DFT results

crystal & space group & method & remark & result \\
\hline
DyAl3C3 & P63/mmc & DFT-r2SCAN & 4f levels left out & first-order pressure coefficient of the electronic gap -11.0 meV/GPa; calculated band gap volume deformation potential 1.86 eV; calculated logarithmic volume derivative of the minimum direct bandgap 2.09 eV; bulk modulus under hydrostatic loading 169 GPa \\
MgFeP₄O₁₂ & #15 & r2SCAN+U & - & first-order pressure coefficient of the electronic gap -1.0 meV/GPa; calculated band gap volume deformation potential 0.06 eV; calculated logarithmic volume derivative of the minimum direct bandgap 0.09 eV; logarithmic derivative of the magnetic moment with respect to volume 0.00; bulk modulus under hydrostatic loading 66.8 GPa \\
NbSbO4 & Pnna & DFT-r2SCAN & - & first-order pressure coefficient of the electronic gap 2.0 meV/GPa; calculated band gap volume deformation potential -0.17 eV; calculated logarithmic volume derivative of the minimum direct bandgap 1.10 eV; bulk modulus under hydrostatic loading 86.1 GPa \\
GeRuS & #31 & DFT-r2SCAN & - & first-order pressure coefficient of the electronic gap 6.1 meV/GPa; calculated band gap volume deformation potential -0.92 eV; calculated logarithmic volume derivative of the minimum direct bandgap -1.18 eV; bulk modulus under hydrostatic loading 151 GPa \\